Computed values

We ran DD-RSH-CAM on NaCaIrH6 (space group P4/nmm) (-0.8% biaxial strain in the (001) plane) and found that its calculated E_g^dir is 6.229 eV.

When NiCrF₅ (space group C2/c) is calculated with vdW-DF-C09, the calculated bandgap energy is 0.00 eV.

When Mg₂Sc₂O₅ (space group P6₃/mmc) is calculated with HSE06+BSE, the exciton binding energy (lowest direct state) is 0.677 eV and the 589 nm refractive index with excitonic contributions included is 1.974.

When gold trichloride (AuCl₃) (space group P2₁/c) is calculated with DFT-LDA (remark: doubtful), the hole effective mass m_h* harmonically averaged over directions is 2.259 m_e.

We ran MACE-MPA-0 (machine-learned potential) on AuAg₂InSn₄ (space group P-3m1) (remark: without LO-TO splitting) and found that its highest phonon wavenumber at q = 0 (without LO–TO splitting) is 140 cm⁻¹.

We ran HSE on Cs₂ScI₅ (space group P4/mmm) (uniaxial strain ∥ [001]: -0.75%) (remark: doubtful) and found that its CBM effective mass is 2.28 m_e.

We ran PET-OMat-S (machine-learned potential) on RbRuS₂ (space group C2/c) and found that its formation energy from the elements is -0.67 eV atom⁻¹.

When HfZrNi₂Si₄ (space group P4mm) (at 6 GPa) is calculated with HSE, the DOS near E_F (about ±0.2 eV) is 0.407 states/eV per atom.

We ran PET-OMat-S (machine-learned potential) on Pd₉Ni₂Au (space group P4/mmm) (at 6 GPa) and found that its atomic volume is 14.3 Å^3/atom.

When rubidium lead trichloride (RbPbCl₃) (space group I4/mcm) is calculated with SG4, the atomic volume is 33.7 Å^3/atom.

When EuAg (space group Pnma) is calculated with GGA-PBEsol, the calculated bandgap energy is 0.00 eV.

We ran r²SCAN+D3(BJ)-ATM on Cu₃CS₄ (space group I-42m) (uniaxially strained by +1% along [001], zero transverse strain) (remark: doubtful: the average over energy may be far from the value at the Fermi level itself, and can even change the other way) and found that its DOS near E_F (about ±0.2 eV) is 0.626 states/eV per atom.

When Ta₃HfO₈ (space group I4/mmm) is calculated with MACE-MPA-0 (machine-learned potential), the atomic volume is 10.6 Å^3/atom.

We ran GGA-PBEsol on LiAg₃ (space group Pm-3m) (with the lattice vectors of PtAg₃) and found that its C44 is 43.74 GPa, its Poisson's ratio from the Hill-averaged bulk and shear moduli is 0.339, its longitudinal sound speed in the polycrystalline material is 3.755 km/s, its transverse elastic wave velocity in the polycrystal is 1.852 km/s and its θ_D from the mean sound velocity is 245.2 K.

We ran GGA-PBEsol on Mn₅B₂ (space group C2/c) (uniaxially strained by +3% along [010], zero transverse strain) and found that its average nearest-neighbor distance ⟨d_NN⟩ is 2.049 Å, its shortest Mn nearest-neighbour distance is 2.027 Å and its maximum first-shell Mn–neighbour separation r_max is 2.139 Å.

We ran r²SCAN on Ru2In3Pb (space group Pmma) and found that its DOS near E_F (about ±0.4 eV) is 0.549 states/eV per atom and its energy relative to the ordered Fmmm structure is 4.176 meV/atom.

When Ca₂Sc₂O₅ (space group P4/mmm) is calculated with HSE06+BSE, the 589 nm refractive index with excitonic contributions included is 2.082.

We ran r²SCAN+rVV10 on C₁₂H₁₄MnN₄O₁₄ (space group P-1) (at 1 GPa) and found that its unit-cell parameter a is 7.068 Å, its length of lattice vector b is 7.660 Å, its cell parameter along the c axis is 8.233 Å, its volumetric mass density is 2.069 g/cm3, its average nearest-neighbor distance ⟨d_NN⟩ is 1.163 Å and its shortest Mn nearest-neighbour distance is 2.011 Å.

We ran HSE on Pd₆Cu (space group R-3) and found that its formation energy from the elements is -0.06 eV atom⁻¹.

When Ti₂Al₃Ir₃ (space group R-3m) is calculated with BEEF-vdW, the DOS near E_F (about ±0.4 eV) is 0.498 states/eV per atom.

We ran r²SCAN+D3(BJ) on C₇H₅BrO₂ (space group P2₁) and found that its calculated E_g^dir is 2.482 eV.

When Sc₃FeO₆ (space group Cmc2₁) is calculated with LAK (remark: not the ground state; doubtful: it includes the strain energy of another functional's geometry), the formation energy from the elements is -3.32 eV atom⁻¹.

We ran MACE-MPA-0 (machine-learned potential) on La3Ni2N3P2 (space group I4/mmm) and found that its B_0 is 117 GPa.

When Ag₂ZnSnSTe₃ (space group Cm) (+2% (001) biaxial strain, out-of-plane dimension fixed) is calculated with PBE0, the calculated E_g^dir is 0.990 eV.

When As₂SSe₂ (space group C2/m) (at 0.5 GPa) is calculated with HSE06+D3(BJ), the calculated bandgap energy is 1.11 eV. In experiments on As2SSe2 (amorphous) at ambient pressure, the optical gap is 1.62 eV (298 K, photon energy where absorption coefficient is about 8 cm-1, optical transmission).

When Pb₃CdS₃Se (space group R3m) is calculated with HSE, the calculated bandgap energy is 1.08 eV.

When Ca₂Ir₂Pb (space group Immm) is calculated with OFR2, the DOS near E_F (about ±0.2 eV) is 0.500 states/eV per atom.

We ran RS-DDH on C18H16O2 (space group P21/c) and found that its calculated E_g^dir is 4.808 eV.

We ran GGA-PBEsol on LaMn₂In₂B (space group P4/mmm) and found that its net magnetization is 0.46 μ_B/atom.

When PtNi3Ge2 (space group P4mm) is calculated with PET-OMat-S (machine-learned potential), the atomic volume is 13.3 Å^3/atom.

When TiOI₂ (space group R3m) is calculated with rev-vdW-DF2, the DOS near E_F (about ±0.2 eV) is 0.119 states/eV per atom, the arithmetic mean of the Voigt and Reuss shear moduli is 16.61 GPa, the aggregate Young's modulus Y (VRH) is 44.46 GPa, the C11 is 131.9 GPa, the C12 is 82.81 GPa and the C13 is 12.12 GPa.

When Pd₃CuIn₂ (space group P3m1) is calculated with SevenNet-0 (machine-learned potential), the B_0 is 94 GPa.